| compound | case | theory | remark | result |
|---|---|---|---|---|
| clean (0001) surface of ruthenium | reaction CoCp(CO)2 → C7H4CoO2* + H* (by C-H scission; CoCp(CO)2 = dicarbonyl(cyclopentadienyl)cobalt) at a full inhibitor layer of (dimethylamino)trimethylsilane (bound by SiMe3(NMe2) → SiC5H14N* + ½ H2; 1.9 per nm²), A = 1.57 nm² per cell | r2SCAN+rVV10 | not checked against measurements; the inhibitors move aside, over an unknown barrier; the top may be a constrained point on the way into the layer | transition-state energy (relative to the separated reactants) 0.32 eV; shift of the transition-state energy by the inhibitor (inhibited less uninhibited surface, each at its best site) 3.54 eV |
| amorphous SiO2 with 4.1×10¹⁴ OH/cm² | reaction O-H* + Hf(MeCp)2Me(OMe) → O-Hf(MeCp)2Me* + MeOH (Hf(MeCp)2Me(OMe) = methoxo(methyl)bis(methylcyclopentadienyl)hafnium) at a full inhibitor layer of acetic acid (bound by AcOH + OH* → C2H3O2* + H2O; 3.4 per nm²), A = 1.45 nm² per cell | optB88-vdW//r2SCAN+rVV10 | not checked against measurements; a spectator ligand has slipped on or left its metal; from a constrained structure, not a true saddle; one patch of a glass that a learned potential made; the slab has a lower form | transition-state energy (relative to the separated reactants) 0.87 eV; activation barrier (from the adsorbed state) 2.00 eV; shift of the transition-state energy by the inhibitor (inhibited less uninhibited surface, each at its best site) 2.04 eV |